Computed values

| Crystal | Case | Method | Remark | Average energy above E$_{V}$ of the second-lowest minority-spin W d-derived level in the CB [eV] | Energy of the bottom of the second-lowest minority-spin tungsten d level in the conduction band above the valence-band maximum [eV] | Upper edge of the second-lowest spin-minority W d level lying in the CB, above E$_{VBM}$ [eV] | Occupation of the second-lowest minority-spin W d level in the CB [%] | W share of the second-lowest minority-spin W d level in the conduction band [%] |
|---|---|---|---|---|---|---|---|---|
| InGaZnO$_{4}$:W (R3m) at a doping concentration of 4.9×10²⁰ cm⁻³ (4% of Zn replaced) | layered crystal, Ga and Zn never sharing a layer, neutral dopant supercell, cell not relaxed after doping (undoped r2SCAN lattice), 3m site, no spin-orbit | r2SCAN | not checked against measurements | 4.88 | 4.82 | 4.98 | 0.0 | 47 |